| Compound | Method | Remark | Result |
|---|---|---|---|
| SrO (100) grown on trigonal La₂O₃ (011̄1), lattice match 2 | r2SCAN+rVV10 | - | ideal work of separation (W_sep) 0.905 J/m²; shortest interatomic distance across the interface 2.36 angstrom; interface dipole -0.843 eV |
| hexagonal MoS₂ (0001) grown on InGaP₂ (112) [zincblende (110)] | r2SCAN+rVV10 | - | ideal work of separation (W_sep) 0.270 J/m²; shortest interatomic distance across the interface 3.25 angstrom; interface dipole 0.0613 eV |
| TbAs (100) grown on Ni (111) | r2SCAN+rVV10 | - | ideal work of separation (W_sep) 2.47 J/m²; shortest interatomic distance across the interface 2.39 angstrom; Φ(TbAs) − Φ(Ni) -1.00 eV |
| Cu₂CdSnTe₄ (001) grown on Sr₂ZnN₂ (001) | r2SCAN+rVV10 | - | ideal work of separation (W_sep) 0.791 J/m²; shortest interatomic distance across the interface 1.85 angstrom; interface dipole 2.46 eV |
| ZnF₂ (110)–Sn (100) interface | r2SCAN+rVV10 | this method failed a lab check: a work of adhesion's change between two substrates | separation work 0.510 J/m²; interfacial work of adhesion (bounded above by 2γ of the metal) 0.505 J/m²; Young's contact angle 98.6 degrees |
| CuSe₂ (101) grown on FePt (001) | r2SCAN+rVV10 | - | ideal work of separation (W_sep) 2.92 J/m²; shortest interatomic distance across the interface 2.37 angstrom; Φ(CuSe₂) − Φ(FePt) 0.599 eV |
| TmOI (001) grown on GaAs (110) | r2SCAN+rVV10 | - | ideal work of separation (W_sep) 0.226 J/m²; shortest interatomic distance across the interface 3.93 angstrom; interface dipole -0.177 eV |
| MgS (100) grown on MgO (100) | r2SCAN+rVV10 | - | ideal work of separation (W_sep) 0.455 J/m²; shortest interatomic distance across the interface 2.09 angstrom; interface dipole 0.702 eV |
| Ba₃P₄ (010) grown on Sr₂NI (0001) | r2SCAN+rVV10 | - | ideal work of separation (W_sep) 0.289 J/m²; shortest interatomic distance across the interface 3.39 angstrom; interface dipole -0.687 eV |
| Sr-terminated SrZrO₃ (101)–Ta (110) interface | r2SCAN+rVV10 | this method failed a lab check: a work of adhesion's change between two substrates | separation work 1.43 J/m²; interfacial work of adhesion (bounded above by 2γ of the metal) 1.43 J/m²; Young's contact angle 120 degrees |
| GaP (110) grown on BaF₂ (110), lattice match 3 | r2SCAN+rVV10 | - | ideal work of separation (W_sep) 0.437 J/m²; shortest interatomic distance across the interface 1.93 angstrom; interface dipole 2.26 eV |
| CaIn₂P₂ (0001) grown on SrF₂ (111) | r2SCAN+rVV10 | - | ideal work of separation (W_sep) 0.400 J/m²; shortest interatomic distance across the interface 3.32 angstrom; interface dipole 0.349 eV |
| BaGeF₆ (011̄2) grown on tetragonal BaTiO₃ (110) | r2SCAN+rVV10 | - | ideal work of separation (W_sep) 1.08 J/m²; shortest interatomic distance across the interface 2.21 angstrom; interface dipole -0.210 eV |
| R-3m CaGa2As2(10-14) on F-43m BN(110) | r2SCAN+rVV10 | - | ideal work of separation (W_sep) 0.457 J/m²; shortest interatomic distance across the interface 2.70 angstrom; interface dipole -0.0777 eV |
| I4/mcm Pt3Ge(112) on P213 CoSi(110) | r2SCAN+rVV10 | - | ideal work of separation (W_sep) 3.59 J/m²; shortest interatomic distance across the interface 2.30 angstrom; Φ(Pt₃Ge) − Φ(CoSi) 0.0773 eV |
| TiAl (110) grown on AgCu₂PS₄ (010) | r2SCAN+rVV10 | this method failed a lab check: work of separation | ideal work of separation (W_sep) 2.08 J/m² |
| ZnF₂ (110) grown on CdZnTe₂ (100) [zincblende (110)], lattice match 2 | r2SCAN+rVV10 | - | ideal work of separation (W_sep) 0.318 J/m²; shortest interatomic distance across the interface 2.39 angstrom; interface dipole 0.217 eV |
| Fm-3m Pt(100) on Pnnm NiSb2(101) | r2SCAN+rVV10 | - | ideal work of separation (W_sep) 3.10 J/m²; shortest interatomic distance across the interface 2.58 angstrom; Φ(Pt) − Φ(NiSb₂) 1.08 eV |
| I41/a BaMoO4(001) on P-4m2 AlInAs2(001) [zincblende (100)] | r2SCAN+rVV10 | - | ideal work of separation (W_sep) 0.757 J/m²; shortest interatomic distance across the interface 2.39 angstrom; interface dipole -1.05 eV |
| Pt (100) grown on Cr (100), lattice match 3 | r2SCAN+rVV10 | - | ideal work of separation (W_sep) 4.38 J/m²; shortest interatomic distance across the interface 2.41 angstrom; Φ(Pt) − Φ(Cr) 1.99 eV |
| Pm-3m Mg3NF3(100) on Pm-3m SrZrO3(100) | r2SCAN+rVV10 | - | ideal work of separation (W_sep) 2.55 J/m²; shortest interatomic distance across the interface 2.15 angstrom; interface dipole 0.565 eV |
| Fm-3m NiSi2(111) on Cmcm Ca3VN3(010) | r2SCAN+rVV10 | this method failed a lab check: work of separation | ideal work of separation (W_sep) 1.52 J/m² |
| NaLuS₂ (0001) grown on Bi₂Se₃O₁₀ (110), lattice match 2 | r2SCAN+rVV10 | - | ideal work of separation (W_sep) 0.557 J/m²; shortest interatomic distance across the interface 2.25 angstrom; interface dipole -1.97 eV |
| CaSe (100) grown on BP (110) | r2SCAN+rVV10 | - | ideal work of separation (W_sep) 0.327 J/m²; shortest interatomic distance across the interface 3.20 angstrom; interface dipole -0.414 eV |
| P63/mmc Zr2N2S(0001) on P63mc ZnO(10-10) | r2SCAN+rVV10 | - | ideal work of separation (W_sep) 1.56 J/m²; shortest interatomic distance across the interface 2.07 angstrom; interface dipole 0.227 eV |
| Be (0001) grown on cubic LaAlO₃ (110), lattice match 2 | r2SCAN+rVV10 | this method failed a lab check: work of separation | ideal work of separation (W_sep) 1.16 J/m² |
| Si (100) grown on KHoS₂ (101̄1) | r2SCAN+rVV10 | - | ideal work of separation (W_sep) 1.09 J/m²; shortest interatomic distance across the interface 2.22 angstrom; interface dipole 2.25 eV |
| hexagonal C (0001) grown on CsH (100) | r2SCAN+rVV10 | this method failed a lab check: work of separation | ideal work of separation (W_sep) 0.271 J/m² |
| Ta (110) grown on CaMg₂As₂ (0001), lattice match 3 | r2SCAN+rVV10 | this method failed a lab check: work of separation | ideal work of separation (W_sep) 1.65 J/m² |
| CdZnTe₂ (100) [zincblende (110)] grown on WSe₂ (0001) | r2SCAN+rVV10 | - | ideal work of separation (W_sep) 0.216 J/m²; shortest interatomic distance across the interface 3.50 angstrom; interface dipole 0.0278 eV |
| SrMg₂Sb₂ (0001) grown on Ba₄Sb₂O (101) | r2SCAN+rVV10 | - | ideal work of separation (W_sep) 0.680 J/m²; shortest interatomic distance across the interface 1.95 angstrom; interface dipole 1.59 eV |
| Hf₃AlN (001) grown on Ta₃N₅ (001) | r2SCAN+rVV10 | this method failed a lab check: work of separation | ideal work of separation (W_sep) 3.49 J/m² |